formula & symmetry & case & theory & remark & result & experiment \\
\hline
TaZn2 & P63/mmc & - & PET-OMat-S (machine-learned potential) & - & E_f -0.09 eV atom⁻¹ & - \\
Mn2PtGa & Pmmm & +2% uniaxial strain parallel to [010] & TPSS & - & DOS near EF (about ±0.4 eV) 0.733 states/eV per atom; max. atomic spin moment ms 3.173 Bohr magnetons & - \\
CrHf4NbN6 & P-3m1 & +2.4% uniaxial strain parallel to [0001] & HSEsol & - & max. atomic spin moment ms 2.462 Bohr magnetons & - \\
demicheleite-(Cl) (BiSCl) & - & -1.5% uniaxial strain parallel to [010] & PBEsol+D3(BJ) & - & electron band mass 0.75 m_e & - \\
HfSiO4 & C2/c & at the lattice parameters of GeSiO4 & HSE06@PBE & - & calculated energy band gap 6.03 eV & unstrained HfSiO4 (amorphous): band gap = 6.0 eV \\
ordered Hf0.5Ti0.5N & R3m & - & r2SCAN+rVV10 & - & DOS near EF (about ±0.2 eV) 0.344 states/eV per atom; avg. Fermi velocity vF 5.219 10⁵ m/s & - \\
W3AlC2 & P63/mmc & -2.4% uniaxial strain parallel to [0001] & r²SCAN & - & DOS near EF (about ±0.4 eV) 0.640 states/eV per atom & - \\
PbCdSn2S4 & C2/m & under biaxial strain of -1.5% in the (100) plane & LDA & doubtful: the gap is so narrow that the bands may be inverted & electron band mass 0.23 m_e & - \\
3R-MoS2 & R3m & +1% (0001) biaxial strain, out-of-plane dimension fixed & PET-MAD-S 1.6+D3(BJ) (machine-learned potential) & - & energy difference ΔE with respect to the unstrained lattice 3.383 meV/atom; mean in-plane stress σ∥ (positive = tensile) 2.913 GPa & - \\
ordered Si0.5Ge0.5 & I-4m2 & under biaxial strain of -2.4% in the (001) plane & PET-OMAD-S (machine-learned potential) & - & energy difference ΔE with respect to the unstrained lattice 10.16 meV/atom; mean in-plane stress σ∥ (positive = tensile) -3.307 GPa & - \\
AuAgPd2In2 & P-6m2 & - & PET-OMat-S (machine-learned potential) & without LO-TO splitting & highest Γ-point phonon frequency 178 cm⁻¹ & - \\
Al2InGaO6 & P-3m1 & under biaxial strain of +1.6% in the (0001) plane & PBE & - & out-of-plane strain normal to (0001) -1.191 % & - \\